Simulation summary

formula	space group	case	theory	remark	result
wurtzite GaN	-	complex of Ca incorporated on the Ga sublattice and Li incorporated on the Ga sublattice, charge -2, Cs symmetry, local vibrational mode: the 4th highest of 5 found about its light atoms, in a phonon gap	r2SCAN	the defect has a further local mode, which wasn't calculated; further local modes may be missing	fractional contribution of the defect's lithium atom to the kinetic energy of the mode 0.30; proportion of the vibrational mode's kinetic energy carried by an N neighbour 1.99 Å away from the Li of the defect (greater share of 2 such neighbours) 0.22; KE(N)/KE(mode) for N at 1.99 Å from defect Li (lower ratio of 2 such atoms) 0.14; mode KE fraction on one nearby Ga 0.07; angle of the mode eigenvector to the crystallographic c axis at the defect's lithium atom 89 degrees
diamond cubic Si	Fd-3m	Sb on Si's site next to interstitial C, charge 0, Cs symmetry, local vibrational mode: the 2nd highest of 3, mainly a stretch of Si-C	r2SCAN	-	fractional contribution of the defect's carbon atom to the kinetic energy of the mode 0.75; kinetic energy fraction of the mode localized on the larger contributor of the 2 Si neighbors at 1.77 Å from the defect C 0.19; kinetic energy fraction of the mode localized on the smaller contributor of the 2 Si neighbors at 1.77 Å from the defect C 0.06; displacement angle θ relative to ⟨100⟩ (defect C) 12 degrees